Compound, Symmetry, Case, Functional, Result
La2OsPd, Amm2, -, r²SCAN+D3(BJ), mean density of states in a window of roughly ±0.2 eV centred on EF 0.365 states/eV per atom; average band velocity magnitude at EF 4.425 10⁵ m/s
lithium hexafluorotantalate (LiTaF6), Fm-3m, in the LiVF6 lattice, PBE0, computed smallest direct gap 9.194 eV